First-principles data

Formula, Symmetry, System, Functional, Remark, Result, measured
AgIrCo, I4mm, on the lattice of CoNiAg, PET-OMat-S (machine-learned potential), -, lowest q = 0 optical phonon frequency ν_opt (minus sign if imaginary) 124.7 1/cm, -
MgK2SiTe4, I-4, -, PET-MAD-S 1.6 (machine-learned potential), -, enthalpy of formation -0.87 eV per atom, -
Ca2IrNi, R3m, -, r²SCAN+D3(BJ), without LO-TO splitting, highest optical phonon frequency at Γ 248 1/cm, -
Si4C3Ge, P-43m, -, HSEsol, -, density of electronic states g(E) within roughly 0.2 eV on either side of the Fermi level 0.064 states/eV per atom, -
InCu2, Cmcm, at 4 GPa, PBEsol, -, lowest q = 0 optical phonon frequency ν_opt (minus sign if imaginary) 94.71 1/cm, -
ZrCdRb2O4, I-4, -, PBEsol, -, lowest q = 0 optical phonon frequency ν_opt (minus sign if imaginary) 59.37 1/cm; average electronic part of the relative permittivity 3.338; polarization-averaged long-wavelength refractive index 1.827; linear birefringence (e-ray index minus o-ray index) -0.041, -
Cs2LiAlCl6, Fm-3m, -, r²SCAN+D4, -, ε_s 18.9, -
Co, R-3m, -, PBEsol, -, magnetization M 1.56 Bohr magnetons per atom, "Co (hcp, P63/mmc): saturation moment per atom 1.7 μB"
Ga5In3Sb8, I-4m2, -, optB86b-vdW, doubtful: it includes the strain energy of another functional's geometry, enthalpy of formation -0.07 eV per atom, -
FeCo2Ga, Fm-3m, -, WC, -, density of electronic states g(E) within roughly 0.2 eV on either side of the Fermi level 0.280 states/eV per atom; mean Fermi speed 6.031 10⁵ m/s; spin polarization near E_F 57.36 %; highest spin moment of any atom 2.757 Bohr magnetons, -
Mo3Ta, Immm, -, EAM (force field), -, V/N 16.1 Å3/atom, -
BaSr2Ca2Mg, I-4m2, -, LDA, -, density of electronic states g(E) within roughly 0.4 eV on either side of the Fermi level 1.359 states/eV per atom, -
CsRbGeCl4, I4mm, "+2% uniaxial strain along [110], other dimensions held", r2SCAN, -, strain energy E_s 1.325 meV/atom; uniaxial normal stress (compression negative) 0.633 GPa, -
YAlN2, P3m1, -1% biaxial strain in the (10-10) plane, MGGAC, -, computed electronic band gap 2.56 eV, -
BaMg2Cu2, I4/mmm, -1.5% uniaxial strain along [001], r2SCAN, -, V/N 23.5 Å3/atom, -
Zn6Se5O, P31m, -, r2SCAN, -, enthalpy of formation -0.92 eV per atom, -